First-principles data

At the PBE+D3(BJ) level, W2SSe3 in P-3m1 shows a computed smallest direct gap of 0.956 eV.